Calculated properties

amorphous InGaZnO4 (a-InGaZnO4), Zn atom (bonded to 4 O; 3.23 Å from the defect) at an O vacancy (charge 0; the missing O was bonded to 1 In, 1 Ga and 2 Zn; nearest metals Ga at 1.8 Å, In at 2.3 Å, Zn at 2.5 Å, Zn at 2.5 Å and Zn at 3.2 Å) | DFT (r2SCAN) (remark: such values missed their lab check; a learned potential made the glass) | electric quadrupole interaction constant C_Q(⁶⁷Zn): -16.5 MHz | electric field gradient asymmetry parameter: 0.05